r2SCAN predicts that tetragonal AuV$_2$Ge (#119) has a net moment of 0.09 μB per atom.

HSE06 gives orthorhombic K$_3$AsTeS$_3$ (#62) a net moment of 0.00 μB per atom.

r2SCAN gives tetragonal VCd$_4$Na$_3$S$_8$ (#81) a net moment of 0.00 μB per atom.

r2SCAN gives monoclinic HfGaLuO$_5$ (#10) a net moment of 0.00 μB per atom.

r2SCAN predicts that Bi3RuO7 (C2221) has a net moment of 0.00 μB per atom.

r2SCAN predicts that Li5Cd4Al2VS12 (P-4) has a net moment of 0.00 μB per atom.

r2SCAN predicts that tetragonal Pd$_2$Ti$_4$La (#129) (remark: the magnetic order is undecided) has a net moment of 0.21 μB per atom.

r2SCAN gives tetragonal AgK$_5$S$_2$ (#140) a net moment of 0.00 μB per atom.

r2SCAN+rVV10 predicts that monoclinic SnSr$_2$C$_3$ (#12) has a net moment of 0.00 μB per atom.

r2SCAN predicts that rhombohedral NiTi$_3$Y$_2$ (#166) (remark: the magnetic order is undecided) has a net moment of 0.33 μB per atom.

r2SCAN predicts that orthorhombic In$_3$Ni$_2$Sc$_4$Si (#65) (remark: the magnetic order is undecided) has a net moment of 0.01 μB per atom.

PBEsol gives hexagonal Hf$_2$ScO$_6$ (#189) a net moment of 0.00 μB per atom.

r2SCAN gives orthorhombic Mg$_2$CaTe$_3$ (#36) a net moment of 0.00 μB per atom.

r2SCAN predicts that trigonal Be$_2$Zn$_3$O$_5$ (#143) has a net moment of 0.00 μB per atom.

r2SCAN predicts that orthorhombic FeTi$_2$Zr (#63) has a net moment of 0.00 μB per atom.

r2SCAN predicts that hexagonal LaBaO$_2$ (#187) has a net moment of 0.00 μB per atom.

r2SCAN+U predicts that triclinic Ti$_5$Cr$_4$Si$_3$O$_{20}$ (#1) has a net moment of 0.00 μB per atom.

r2SCAN+rVV10 gives rhombohedral SnC (#148) a net moment of 0.00 μB per atom.

r2SCAN+rVV10 gives hexagonal WS$_2$ (#190) a net moment of 0.00 μB per atom.

r2SCAN predicts that orthorhombic Ga$_3$ScO$_6$ (#33) has a net moment of 0.00 μB per atom.

HSEsol predicts that CsKNaSb (P-3m1) has a net moment of 0.00 μB per atom.

r2SCAN gives orthorhombic TaRuAgO$_5$ (#74) a net moment of 0.00 μB per atom.

r2SCAN+rVV10 predicts that Pb2ZrTiO6 (P4mm) has a net moment of 0.00 μB per atom.

r2SCAN+U predicts that Zn4FeScO7 (P63/mmc) has a net moment of 0.00 μB per atom.

r2SCAN gives hexagonal ZnBaGe (#194) a net moment of 0.00 μB per atom.

r2SCAN predicts that orthorhombic AgCo$_2$Zr (#51) has a net moment of 0.00 μB per atom.

r2SCAN gives tetragonal Pt$_2$IrFeMnLi (#123) (remark: the magnetic order is undecided) a net moment of 0.62 μB per atom.

r2SCAN+U predicts that hexagonal Co$_3$Zn$_2$O$_8$ (#186) has a net moment of 0.00 μB per atom.

r2SCAN+U predicts that monoclinic FeNi$_6$O$_7$ (#15) has a net moment of 0.00 μB per atom.

r2SCAN+U gives orthorhombic TiCu$_2$O$_4$ (#74) a net moment of 0.29 μB per atom.

r2SCAN+rVV10 gives CrTi3Se6S2 (R-3m) (remark: the magnetic order is undecided) a net moment of 0.00 μB per atom.

r2SCAN predicts that cubic GaNbTi$_2$ (#225) has a net moment of 0.00 μB per atom.